When indium gallium nitride (In2GaN3) in Cc, no. 9 is calculated with a fit to the RPA's screening (on r2SCAN's bands), the inverse screening length is 1.33 Å⁻¹.